## Sn$_{6}$Cu$_{5}$Au in P$\bar{3}$m1, trigonal, under 4 GPa pressure
GGA-PBEsol results
volume: 18.2 Å³ per atom

## KBrF$_{4}$ (potassium tetrafluoridobromate(III)) in I4/mcm, tetragonal
HSE06@PBE results
calculated smallest direct gap: 5.052 eV